First-principles data

Crystal; Case; Functional; Remark; Result
baddeleyite (zirconia); vacancy on the O sublattice, charge -1, spin 1/2, on the O site with 4 Zr at a mean 2.21 Å, about C1 symmetry, nucleus: Zr with 6 O at 2.10 to 2.29 Å, with the most spin; PBEsol on HSE06 geometries; -; net spin within the atom's Voronoi cell 0.240 electrons
beta-silicon carbide; Fe atom occupying a C lattice site, charge state +1, 1 unpaired electron, off-center Fe, resembling a vacancy-interstitial pair, phonon-carrier scattering neglected, defect concentration 1×10²⁰ cm⁻³; PBEsol (partly with r²SCAN force constants) + T-matrix and Boltzmann transport; "the same calculation in r2SCAN missed its lab check on dopants that give free carriers; the defect's scattering is probably a little low; leaves out scattering by the defect's spin or reorientation; from a small supercell, whose images affect the defect strongly; rough, as it relaxed to another structure than r2SCAN's; that move may be an artifact of one k-point; sensitive to a small gap between the defect's levels"; "average phonon-defect scattering rate at 2 THz due to force-constant changes only 1.0 ns⁻¹; average phonon-defect scattering rate at 3 THz due to force-constant changes only 7.5 ns⁻¹; average phonon-defect scattering rate at 4 THz due to force-constant changes only 46 ns⁻¹; average phonon-defect scattering rate at 6 THz due to force-constant changes only 190 ns⁻¹; average phonon-defect scattering rate at 8 THz due to force-constant changes only 180 ns⁻¹; average phonon-defect scattering rate at 12 THz due to force-constant changes only 140 ns⁻¹"